When Fe(110) on RhF3(10-14) is calculated with r2SCAN+rVV10 with HSE06 band edges (remark: this method failed a lab check: a barrier's change between two metals on one substrate), the n-type Schottky barrier height is 1.81 eV and the p-type Schottky barrier height is 1.39 eV.
We ran r2SCAN+rVV10 on ZrAl3(001) deposited on Cu2CdSnS4(001) and found that its shortest interfacial contact distance is 2.61 angstrom and its interface dipole potential step ΔV is -0.15 eV.